First-principles data

Ga3TeSeS, ultrathin sheet, +3% equibiaxial in-plane strain; DFT-PBE; EA: 4.16 eV
In6Se5S, ultrathin sheet, -2.4% equibiaxial in-plane strain; HSE06@PBE (remark: doubtful); EA: 3.78 eV
ordered AlTe0.5Se0.5, ultrathin sheet, -1% equibiaxial in-plane strain; DFT (LDA); EA: 3.87 eV
ordered GaSe0.5S0.5, ultrathin sheet, -2% equibiaxial in-plane strain; revPBE (remark: doubtful); EA: 3.68 eV
Sb2SeS2, ultrathin sheet; hybrid DFT (HSE06); EA: 3.46 eV
ordered GeSe0.25S1.75, ultrathin sheet, lattice parameters set to Sn4SeS7 values; DFT-PBE (remark: doubtful); EA: 5.89 eV
BiSbS3, ultrathin sheet; rSCAN (remark: doubtful); EA: 5.34 eV
BiSb3Te6, ultrathin sheet, +3% equibiaxial in-plane strain; HSEsol; EA: 4.92 eV
CrOCl, sheet, +1.6% biaxial strain in its plane; hybrid DFT (HSE06); EA: 4.38 eV
ordered GeTe0.5Se0.5, ultrathin sheet, uniaxial strain εxx = +1%, x ∥ shortest lattice vector; RPBE (remark: doubtful); EA: 3.44 eV
MgPbO2, ultrathin sheet; DFT-PBEsol; EA: 2.12 eV
MoW2S6, ultrathin sheet; DFT-PBE; EA: 3.90 eV